First-principles data

TPSS predicts that ordered Ba0.5Sr0.5PdSiGe2 (space group Amm2, #38) (remark: doubtful: it includes the strain energy of another functional's geometry) has a mixing energy relative to BaPdSiGe2 and SrPdSiGe2 in the I4mm structure of 1.239 meV per atom.